formula	case	functional	remark	result
gas-phase dissociative electron attachment e⁻ + nBuSH → CH2CH2SH⁻ (as loosely held pieces) + C2H5	parent molecule: 1-butanethiol	CCSD(T)//ωB97X-D3(BJ)	not checked against measurements	0 K thermochemical limit for the reaction 1.60 eV
the aqueous cleavage of the Si-O bond of Si(OSiH3)F2-OSiH3 (a cluster model of SiO2) by NH2O⁻	3 further explicit waters, etchant at 1 mol/L, associative path	ωB97M-V/SMD//B3LYP-D4	this method missed its lab check	in vacuo electronic energy contribution to the free energy of activation at 25 °C 92.3 kJ mol⁻¹; contribution of implicit solvation to the free energy of activation at 25 °C -25.4 kJ mol⁻¹; ZPE part of the Gibbs barrier (25 °C) -3.1 kJ mol⁻¹; thermal enthalpy correction to ΔG‡ (excluding ZPE) at 25 °C -3.5 kJ mol⁻¹; −TΔ‡S (25 °C) 9.7 kJ mol⁻¹
gas-phase dissociative ionization e⁻ + WF6(PMe3) → WF5(PMe3) + F⁺ + 2 e⁻	-	ωB97M-V//ωB97X-D3(BJ)	not checked against measurements	0 K thermochemical limit for the reaction 21.32 eV
N atom transfer from adsorbed CCN to the Si-terminated CoSi2(111) surface, leaving C2*	-	r2SCAN+rVV10//rev-vdW-DF2	the same calculation in rev-vdW-DF2 missed its lab check; the surface itself rearranges	intrinsic activation energy of the surface step, from the adsorbed reactant 1.14 eV
reaction 3 Mo(CO)6(g) + 4/3 SiH3Cl(g) → Mo3Si(s) + 1/3 SiCl4(g) + 18 CO(g) + 2 H2(g)	-	rev-vdW-DF2	this method missed its lab check, putting depositions too far uphill	ΔEel for the reaction 13.75 eV; ΔrG at 200 °C, pi = 1 bar for every gas 2.05 eV; ΔrG at 300 °C, pi = 1 bar for every gas -0.16 eV; ΔrG at 400 °C, pi = 1 bar for every gas -2.35 eV
neutral Ni atom interacting with a neutral Au atom in vacuum	lowest electronic state found, classical scattering by the repulsive part of the potential, by centre-of-mass energy	scalar-relativistic PBE0	not checked against measurements	momentum-transfer cross section at 100 eV 4.44 Å²; momentum-transfer cross section at 300 eV 2.85 Å²; momentum-transfer cross section at 1000 eV 1.63 Å²; momentum-transfer cross section at 3000 eV 0.917 Å²
(2×2) phase of fcc-site O on Ir(111) at 1/4 ML coverage	C atom (bonded to 3 H and N; C-N 1.45 Å; one of 4 alike) of intact adsorbed ZrCp(NMe2)3, coverage 0.98 per nm²	PBEsol ΔSCF on r2SCAN+rVV10 geometries	not checked against measurements; the hole is probably overscreened in this small cell; a charge-transfer final state, so the main line may lie higher	C 1s binding energy shift relative to C bonded to 3 H and N in gas-phase CpZr(NMe2)3, with the work function of the adsorbate-free surface added 0.44 eV
vacancy-compensated Mg-doped ZrO2 in the antipolar Pbca structure, 3.12% Mg on cation sites, 1.56% V_O on O sites	clamped to the polar phase's (001) plane at +3% biaxial strain, in its own lowest orientation, one quasi-random Zr31MgO63 cell	r2SCAN+rVV10	-	ECN of Mg 5.6; d_mean(Mg), bond length 2.161 angstrom; ECN of Zr 6.7; d_mean(Zr), bond length 2.164 angstrom; ECN of O 3.4; d_mean(O), bond length 2.161 angstrom
neutral Ti atom interacting with a neutral Pt atom in vacuum	lowest electronic state found, spin-unrestricted	scalar-relativistic r2SCAN	-	twice the total spin projection (2S_z) at 1.3 Å 2; twice the total spin projection (2S_z) at 1.4 Å 2; twice the total spin projection (2S_z) at 1.5 Å 2; twice the total spin projection (2S_z) at 1.6 Å 2; twice the total spin projection (2S_z) at 1.8 Å 2; twice the total spin projection (2S_z) at 2 Å 2
the gas-phase reaction Sr(NEtMe)2 → Sr(NHMe)(NEtMe) + C2H4	-	CCSD(T)//PBE0-D3(BJ)	not checked against measurements	reaction enthalpy at 298 K 87.4 kJ mol⁻¹
aluminum	manganese–vacancy pair (Mn_{Al}–V_{Al}), in the lowest form on its migration path	RPBE	a rival form or path lies close; the same calculation in PBEsol missed its lab check	P_min, lowest principal value of the elastic dipole tensor Pij (P > 0 for expansion) -6.2 eV; P2, elastic dipole tensor eigenvalue with P1 ≤ P2 ≤ P3 (positive for expansion) -6.2 eV; maximum eigenvalue of the elastic dipole tensor Pij (positive = expansive) -5.7 eV
AlN(0001), with NH2 on three in four of the top Al atoms and NH3 on the rest, carrying the product of Mo(CO)6 → Mo(CO)5* + CO	reaction Mo(CO)5* + H2 → Mo(CO)4(H2)* + CO, 1.00 nm² cell	ωB97M-V//r2SCAN+rVV10	not checked against measurements; the polar slab has an unscreened field	energy change of reaction from isolated reactants to adsorbed products 0.70 eV; E(separated products) − E(separated reactants) 0.85 eV; by-product desorption energy 0.15 eV
vacancy-compensated Ge-doped zinc-blende Al0.75Sc0.25N (Ge on 18.8% and vacancies on 6.25% of cation sites)	stress-free, one quasi-random Al24Sc12Ge9N48 cell	DFT-LDA	not checked against measurements	ΔE vs. wurtzite (B4) 64.7 meV per formula unit
Mo(NMe2)4 adsorbed on bare Co(0001)	coverage 0.68 per nm², intact	r2SCAN+rVV10	-	shortest bond from adsorbate Mo to surface Co 2.64 angstrom; shortest bond from adsorbate N to surface Co 1.99 angstrom; largest-magnitude change in Mo-N bond length on adsorption (signed) 0.292 angstrom; largest-magnitude change in C-N bond length on adsorption (signed) 0.016 angstrom
polar Pca2₁ HfO2 containing Sr on 6.25% of cation sites together with compensating O-site vacancies on 3.12% of O sites	(111) film at -2% biaxial strain, one quasi-random Hf30Sr2O62 cell	r2SCAN+rVV10	not checked against measurements	mean strain-clamped static permittivity, electronic plus ionic 21.4; clamped out-of-plane dielectric constant of the film (static) 24.3; mean electronic dielectric constant 4.63; clamped static relative permittivity along a (long axis) 18.7; ε22^S (static) 20.7; εc at fixed strain (static, polar axis) 25.0
amorphous-phase InGaZnO4	O atom (neighbours In at 2.13 Å (which has 5 O), Ga at 2.17 Å (5 O), In at 2.21 Å (5 O), In at 2.25 Å (6 O); 2.35 Å from the defect) at an O vacancy (charge +2; the missing O was bonded to 3 In and 1 Zn; nearest metals In at 2.2 Å, In at 2.4 Å, Zn at 2.5 Å, In at 2.5 Å and Zn at 3.1 Å)	r2SCAN ΔSCF	not checked against measurements; a learned potential made the glass; without the cell's charged background, about 0.2 eV higher per unit of positive charge	O 1s chemical shift in binding energy, referenced to the average of all O sites in the defect-free film 0.32 eV
magnesium oxide	interstitial boron (B_{i})	DD-RSH-CAM	a lower state may be missing; this method missed its lab check	most positive thermodynamically stable charge state 3 e
amorphous SiO2 with 4.1 OH per nm²	TaCl5 adsorbed on a full inhibitor layer of (dimethylamino)trimethylsilane (bound by SiMe3(NMe2) + H* → SiC3H9* + C2H7N; 2.8 per nm²), less one molecule per cell,, 1.45 nm² cell	transition-state theory on optB88-vdW//r2SCAN+rVV10	not checked against measurements; one patch of a glass that a learned potential made; the slab has a lower form; with estimated vibrations	activation energy of non-dissociative desorption at 400 °C (Arrhenius) 0.91 eV; log10 k_des (k_des in s⁻¹) for desorption of the intact molecule at 250 °C 8.7; log10 k_des (k_des in s⁻¹) for desorption of the intact molecule at 400 °C 10.7; log10 k_des (k_des in s⁻¹) for desorption of the intact molecule at 550 °C 12.0
polar orthorhombic (Pca21) Hf0.5Zr0.5O2 with Ga on 3.12% of the cation sites and F on 1.56% of the anion sites	stress-free, one quasi-random Zr16Hf15GaO63F cell	r2SCAN+rVV10	-	average Bader charge of Ga 2.01 e; average Bader charge of Hf 2.73 e; average Bader charge of Zr 2.69 e; average Bader charge of O -1.35 e; average Bader charge of F -0.81 e
Ga-doped Si3Ge (P-4m2, 2.08% of Si sites substituted, 7.5×10²⁰ cm⁻³)	ordered alloy, periodic array of neutral dopants, site beside 2 Si and 2 Ge, at the undoped r2SCAN lattice, site symmetry mm2	DFT (r2SCAN)	the same calculation in HSE06 missed its lab check; another form is close in energy, and other methods may prefer it	Δm*_opt/m*_opt due to SOC (undoped host, rigid bands, same p) 5 %
asymmetric 45.0° tilt grain boundary about [110], (-2 2 7)/(-5 5 3) in bcc Mo	-	PBEsol + Landauer transport	the same calculation in r2SCAN missed its lab check	specific resistance 1.02 fΩ m²; ⟨R⟩ for electrons impinging from the (-2 2 7) grain 56.4 %; ⟨R⟩ for electrons impinging from the (-5 5 3) grain 56.1 %; area-normalised Landauer conductance, G/A 0.5496 ×10¹⁵ S/m²
*Al(CH3)2Cl → *Al(CH3)2 + *Cl over Cu(111)	-	harmonic transition-state theory on optB88-vdW//rev-vdW-DF2	the same calculation in rev-vdW-DF2 missed its lab check on barriers	log10 of the rate constant of the forward reaction in s⁻¹ at 200 °C 10.4; log10 of the rate constant of the forward reaction in s⁻¹ at 300 °C 10.9; log10 of the rate constant of the forward reaction in s⁻¹ at 400 °C 11.3; log10 of the reverse rate constant in s⁻¹ at 300 °C, per site at unit coverages 12.3; log10 of the reaction probability per incident gas molecule at 300 °C 0.0
amorphous InZnO_x (In/Zn = 1/2)	Zn atom (neighbours O at 1.87, 1.99 and 2.04 Å; nearest metal In at 2.66 Å; 3.06 Å from the defect) at an O vacancy holding one H (charge 0; as H on metal; the missing O was bonded to 3 Zn; nearest metals Zn at 1.6 Å, Zn at 1.7 Å, Zn at 2.8 Å, Zn at 3.1 Å and In at 3.2 Å)	HSE06 on r2SCAN geometries	a learned potential made the glass; this form is never the stable one in HSE06	s-like net spin within the atom's PAW radius 0.073 electrons; p-orbital spin population in the atom's PAW sphere 0.071 electrons; spin-up minus spin-down d occupation in the atom's PAW sphere 0.004 electrons
CHNH2* → NH2* + CH* on the Mo/N-terminated β-Mo2N(001) surface	-	r2SCAN+rVV10//rev-vdW-DF2	not checked against measurements	energy change of the surface reaction, each species adsorbed on its own -1.27 eV